Computed values

bare Ru(0001) versus amorphous SiO2 with 4.1 F per nm², initial uptake of RuO4 with no inhibitor, p_precursor = 10 Pa by transition-state theory on optB88-vdW//r2SCAN+rVV10 (no better than guessing on published processes) (remark: r2SCAN+rVV10 missed its lab check on sticking probabilities; first steps on ideal surfaces, not a film's selectivity; one patch of a glass that a learned potential made; the limits are for a further step that takes 1 s or no time; the slab has a lower form; this approach missed its lab check on selectivity; uptake on Ru(0001) may be too high; uptake on fluorinated SiO2 may be too high) => lower limit of log10 of the uptake rate on Ru(0001) over that on fluorinated SiO2 (150 °C) 10.8, lower limit of log10 of the uptake rate on Ru(0001) over that on fluorinated SiO2 (250 °C) 9.6, lower limit of log10 of the uptake rate on Ru(0001) over that on fluorinated SiO2 (350 °C) 8.6, upper limit of log10 of the uptake rate on Ru(0001) over that on fluorinated SiO2 (150 °C) 23.5, upper limit of log10 of the uptake rate on Ru(0001) over that on fluorinated SiO2 (250 °C) 22.2, upper limit of log10 of the uptake rate on Ru(0001) over that on fluorinated SiO2 (350 °C) 21.3